Calculated properties

| compound | system | method | remark | segregation energy from a substitutional site in bulk Mo (negative if bound) [eV] |
|---|---|---|---|---|
| Ru at the Σ11 (332)[1-10] symmetric tilt grain boundary in bcc Mo | substituting for Mo 1.9 Å from the boundary plane, one solute atom per 0.93 nm² | r²SCAN | this method missed its lab check | -1.00 |